According to transition-state theory on ωB97M-V//r²SCAN+rVV10, the reaction O-H* + Hf(NO3)4 → O-Hf(NO3)3* + HNO3 at a full inhibitor layer of butanethiol (bound by BuSH + OH* → C4H9S* + H2O; 3.3 per nm²), less one molecule per cell, on amorphous HfO₂ with 6.7 OH/nm² (10 Pa gas pressure, 1.19 nm² cell) (remark: not checked against measurements; a higher saddle may lie on the way; an unconfirmed saddle; one patch of a glass that a learned potential made; with estimated vibrations) has an Arrhenius parameter Ea for the rate constant from the adsorbed state at 250 °C of 0.46 eV, a log10 of the rate constant from the adsorbed state in s⁻¹ at 250 °C of 8.7 and a log10 of the reactive sticking coefficient at 250 °C of 0.0.